According to r²SCAN+rVV10, Mn on Se's site in free-standing monolayer 2H-WSe2 (remark: a lower bound, as the guest's own compounds aren't counted; not checked against measurements) has a zero-charge defect formation energy, tungsten-rich growth conditions, α phase of manganese as reference of 2.12 eV and a zero-charge defect formation energy, selenium-rich growth conditions, α phase of manganese as reference of 2.93 eV.
According to rev-vdW-DF2, B_S defect in a free-standing 2H-WS2 monolayer (remark: a lower bound, as the guest's own compounds aren't counted; not checked against measurements) has a zero-charge defect formation energy, tungsten-rich growth conditions, α phase of boron as reference of 2.85 eV and a zero-charge defect formation energy, sulfur-rich growth conditions, α phase of boron as reference of 4.09 eV.
According to rev-vdW-DF2, Li adatom on a freestanding InSe monolayer (remark: depends on the cell's size; not checked against measurements) has a defect formation energy in the neutral charge state, with the Li chemical potential set by bcc Li of -0.57 eV.
According to HSE06 hybrid DFT, Ba_Mo defect in a free-standing 2H-MoS2 monolayer (remark: the same atoms are lower as another defect; a lower bound, as the guest's own compounds aren't counted; not checked against measurements) has a formation energy in charge state 0, Mo-rich conditions, with Ba in equilibrium with bcc Ba of 6.21 eV and a formation energy in charge state 0, S-rich conditions, with Ba in equilibrium with bcc Ba of 3.29 eV.
At the r²SCAN+rVV10 level, intralayer interstitial C in free-standing monolayer MoTe2 (2H phase) (remark: not checked against measurements) shows a formation energy when neutral (from graphite) of 2.73 eV.
According to rev-vdW-DF2, substrate-free 1L 2H-MoSe2 with one Se adatom (remark: not checked against measurements) has a neutral defect formation energy relative to bulk Se of 1.31 eV, a formation energy in charge state 0 with the chemical potentials at the Mo-rich limit of 2.23 eV and a formation energy in charge state 0 with the chemical potentials at the Se-rich limit of 1.31 eV.
At the r²SCAN+rVV10 level, W_B defect in a freestanding h-BN monolayer (remark: depends on the cell's size; a lower bound, as the guest's own compounds aren't counted; not checked against measurements) shows a formation energy in charge state 0, B-rich conditions, with W in equilibrium with bcc W of 7.91 eV and a formation energy in charge state 0, N-rich conditions, with W in equilibrium with bcc W of 5.22 eV.